DFT results

[r²SCAN+rVV10] hydroxylated α-Al2O3(0001) slab bearing 15.3 bridging OH per square nanometer of surface, band of the antisymmetric Si-C stretch of CH3 bonded to Si (mixed with the Al-O stretch of OH bonded to two Al; 2 modes per cell) at the reacting site before the step O-SiMe3* + Al2Me6 → O-Al2Me5* + SiMe4 (earlier: SiMe3(NMe2) binds at O-H and loses NMe2 as HNMe2), computational cell 1.4 nm² in area: bond length averaged over the stretching bonds = 1.881 Å, Cartesian force constant of the bonded pair projected onto the bond axis = 13.9 eV/Å², contribution of the assigned motion to the band = 45 %
[r²SCAN+rVV10] a-SiO2 surface at a coverage of 4.1 OH/nm², band of the symmetric C-H stretch of CH3 bonded to C (mixed with the antisymmetric C-H stretch of CH2 bonded to C and N; the higher in wavenumber of 2 such; one mode per cell) at the reacting site before the step (O)2Hf(NEtMe)2* + H2O → (O)2Hf(NEtMe)(OH)* + HNEtMe (earlier: Hf(NEtMe)4 binds at O-H and loses NEtMe as HNEtMe, then the grafted group loses NEtMe as HNEtMe to another O-H), computational cell 1.5 nm² in area (remark: one small patch, and a learned potential made the glass): bond length averaged over the stretching bonds = 1.093 Å, Cartesian force constant of the bonded pair projected onto the bond axis = 29.9 eV/Å², contribution of the assigned motion to the band = 63 %